DFT results

Compound & Space group & Case & Functional & Shear modulus μ [GPa] & E-modulus [GPa] \\
\hline
Ir4BaB4 & P42/n & - & PBE & 83 & 221 \\
InZr6Sc2 & P-6m2 & - & r2SCAN & 44 & 113 \\
Lu4OsAu3 & Im-3m & no spin & r2SCAN & 40 & 109 \\
MnO2 & Pa-3 & - & r2SCAN+U & 161 & 400 \\